DFT results

formula	symmetry	system	functional	remark	result
gold (Au)	Fm-3m, #225	free-standing 0.73 nm thick (110) film, 5 monolayers, 300 K, transport along [001]	PBEsol on rescaled r2SCAN geometries	not checked against measurements	ballistic conductance per width (Fermi level shifted by -0.2 eV) 6.69 G₀/nm; ballistic conductance per width (Fermi level shifted by -0.1 eV) 6.98 G₀/nm; ballistic conductance per width (Fermi level shifted by +0.1 eV) 7.28 G₀/nm; ballistic conductance per width (Fermi level shifted by +0.2 eV) 7.26 G₀/nm
VSi2	P6222	free-standing 0.74 nm thick (10-10) film, 11 atomic layers, both faces Si-terminated and cut 0.64 Å above the next Si layer, 300 K, current along [1-210]	DFT-r2SCAN	not checked against measurements	ballistic conductance per width (Fermi level shifted by -0.2 eV) 3.67 G₀/nm; ballistic conductance per width (Fermi level shifted by -0.1 eV) 2.69 G₀/nm; ballistic conductance per width (Fermi level shifted by +0.1 eV) 2.87 G₀/nm; ballistic conductance per width (Fermi level shifted by +0.2 eV) 3.68 G₀/nm
NiAl	Pm-3m	free-standing 0.72 nm thick (100) film, 5 atomic layers, both faces Al-terminated, with 6.1 F atoms/nm² adsorbed in an ordered layer on the top face, 300 K, current along [010]	PBEsol on rescaled r2SCAN geometries	not checked against measurements	ballistic conductance per width 7.41 G₀/nm; ballistic conductance per cross-sectional area 0.803 ×10¹⁵ S/m²; ratio to the bulk's ballistic conductance per area 0.807; ratio to the bulk's conductivity (at the same constant relaxation time) 0.873
molybdenum monophosphide (MoP)	P-6m2, #187	free-standing 1.68 nm thick (10-10) film, asymmetric slab of 12 atomic layers, P-terminated top surface, T = 300 K, transport along [1-210]	PBEsol on rescaled r2SCAN geometries	not checked against measurements	ballistic conductance per width 11.4 G₀/nm; ballistic conductance per cross-sectional area 0.528 ×10¹⁵ S/m²; ratio to the bulk's ballistic conductance per area 0.840; ratio to the bulk's conductivity (at the same constant relaxation time) 0.601
copper dialuminide (CuAl2)	I4/mcm, #140	free-standing 1.84 nm thick (110) film, 17-layer slab, Al-terminated on both sides, outermost Al–Al interlayer spacing 1.35 Å before relaxation, ordered O adlayer on the top surface at 4.9 atoms/nm², transport along [1-1-1] at 300 K	PBEsol on rescaled r2SCAN geometries	not checked against measurements	ballistic conductance per width (Fermi level shifted by -0.2 eV) 14.2 G₀/nm; ballistic conductance per width (Fermi level shifted by -0.1 eV) 13.9 G₀/nm; ballistic conductance per width (Fermi level shifted by +0.1 eV) 14.2 G₀/nm; ballistic conductance per width (Fermi level shifted by +0.2 eV) 14.2 G₀/nm
Ru2Si	Pnma, #62	free-standing 0.62 nm thick (001) film, 10 atomic planes, Si termination top and bottom, bulk-truncated d12(Si–Ru) = 0.24 Å, 300 K, I ∥ [010]	DFT-r2SCAN	not checked against measurements	ballistic conductance per width 4.83 G₀/nm; ballistic conductance per cross-sectional area 0.607 ×10¹⁵ S/m²; ratio to the bulk's ballistic conductance per area 0.806; ratio to the bulk's conductivity (at the same constant relaxation time) 0.693
Ta	Im-3m	free-standing 1.17 nm thick (110) film, 5 atomic layers, with 6.5 N atoms/nm² adsorbed in an ordered layer on the top face, 300 K, current along [1-1-1]	PBEsol on rescaled r2SCAN geometries	not checked against measurements	ballistic conductance per width (Fermi level shifted by -0.2 eV) 16.1 G₀/nm; ballistic conductance per width (Fermi level shifted by -0.1 eV) 15.7 G₀/nm; ballistic conductance per width (Fermi level shifted by +0.1 eV) 15.0 G₀/nm; ballistic conductance per width (Fermi level shifted by +0.2 eV) 14.7 G₀/nm
Ag	Fm-3m	free-standing 1.23 nm thick (100) film, 6 atomic layers, 300 K, current along [001]	PBEsol on rescaled r2SCAN geometries	not checked against measurements	ballistic conductance per width (Fermi level shifted by -0.2 eV) 12.5 G₀/nm; ballistic conductance per width (Fermi level shifted by -0.1 eV) 12.6 G₀/nm; ballistic conductance per width (Fermi level shifted by +0.1 eV) 13.0 G₀/nm; ballistic conductance per width (Fermi level shifted by +0.2 eV) 13.3 G₀/nm
Ir	Fm-3m	free-standing 1.11 nm thick (111) film, 5 atomic layers, with 7.8 O atoms/nm² adsorbed in an ordered layer on the top face, 300 K, current along [1-21]	DFT-r2SCAN	not checked against measurements	ballistic conductance per width (Fermi level shifted by -0.2 eV) 21.1 G₀/nm; ballistic conductance per width (Fermi level shifted by -0.1 eV) 21.1 G₀/nm; ballistic conductance per width (Fermi level shifted by +0.1 eV) 20.8 G₀/nm; ballistic conductance per width (Fermi level shifted by +0.2 eV) 18.9 G₀/nm
wolfram (W)	Im-3m, #229	free-standing 0.67 nm thick (110) film, 3 monolayers, 300 K, transport along [1-1-1]	PBEsol on rescaled r2SCAN geometries	not checked against measurements	ballistic conductance per width (Fermi level shifted by -0.2 eV) 14.0 G₀/nm; ballistic conductance per width (Fermi level shifted by -0.1 eV) 13.6 G₀/nm; ballistic conductance per width (Fermi level shifted by +0.1 eV) 12.3 G₀/nm; ballistic conductance per width (Fermi level shifted by +0.2 eV) 12.4 G₀/nm
elemental rhodium (Rh)	Fm-3m, #225	free-standing 1.14 nm thick (100) film, 6 atomic planes, ordered array of 6.9 H adatoms per nm² on the upper surface, at 300 K, current flow in the [001] direction	DFT-r2SCAN	not checked against measurements	ballistic conductance per width 22.1 G₀/nm; ballistic conductance per cross-sectional area 1.50 ×10¹⁵ S/m²; ratio to the bulk's ballistic conductance per area 0.632; ratio to the bulk's conductivity (at the same constant relaxation time) 0.417; ratio to the clean film's ballistic conductance (along the same crystal direction) 0.797
tungsten silicide (WSi2)	I4/mmm, #139	free-standing 0.68 nm thick (110) film, 3 atomic planes, ordered array of 5.6 F adatoms per nm² on the upper surface, at 300 K, current flow in the [1-1-1] direction	PBEsol on rescaled r2SCAN geometries	not checked against measurements	ballistic conductance per width 5.33 G₀/nm; ballistic conductance per cross-sectional area 0.606 ×10¹⁵ S/m²; ratio to the bulk's ballistic conductance per area 3.61; ratio to the bulk's conductivity (at the same constant relaxation time) 1.57; share of the ballistic conductance in the majority spin channel 50 %; ratio to the clean film's ballistic conductance (along the same crystal direction) 0.721
rhodium aluminide (RhAl)	Pm-3m, #221	free-standing 2.95 nm thick (110) film, 14 monolayers, 300 K, transport along [1-10]	PBEsol on rescaled r2SCAN geometries	not checked against measurements	ballistic conductance per width (Fermi level shifted by -0.2 eV) 13.3 G₀/nm; ballistic conductance per width (Fermi level shifted by -0.1 eV) 13.1 G₀/nm; ballistic conductance per width (Fermi level shifted by +0.1 eV) 15.1 G₀/nm; ballistic conductance per width (Fermi level shifted by +0.2 eV) 17.8 G₀/nm
ruthenium monosilicide (RuSi)	Pm-3m, #221	free-standing 0.21 nm thick (110) film, 1-atomic-layer slab, [1-10] transport direction, 300 K	PBEsol on rescaled r2SCAN geometries	not checked against measurements	ballistic conductance per width 3.93 G₀/nm; ballistic conductance per cross-sectional area 1.48 ×10¹⁵ S/m²; ratio to the bulk's ballistic conductance per area 3.28; ratio to the bulk's conductivity (at the same constant relaxation time) 2.54; share of the ballistic conductance in the majority spin channel 50 %
cobalt monoaluminide (CoAl)	Pm-3m, #221	free-standing 0.8 nm thick (110) film, 4 atomic planes, ordered array of 8.9 N adatoms per nm² on the upper surface, at 300 K, current flow in the [1-10] direction	r2SCAN on rescaled PBEsol geometries	not checked against measurements	ballistic conductance per width 4.41 G₀/nm; ballistic conductance per cross-sectional area 0.428 ×10¹⁵ S/m²; ratio to the bulk's ballistic conductance per area 1.13; ratio to the bulk's conductivity (at the same constant relaxation time) 0.690; ratio to the clean film's ballistic conductance (along the same crystal direction) 0.722
Mo3Al	Pm-3n	free-standing 0.93 nm thick (100) film, 7 atomic layers, both faces Al/Mo-terminated, 300 K, current along the less conductive in-plane <100> axis	RPBE on rescaled r2SCAN geometries	not checked against measurements	ballistic conductance per width 7.63 G₀/nm; ballistic conductance per cross-sectional area 0.632 ×10¹⁵ S/m²; ratio to the bulk's ballistic conductance per area 1.12; ratio to the bulk's conductivity (at the same constant relaxation time) 0.868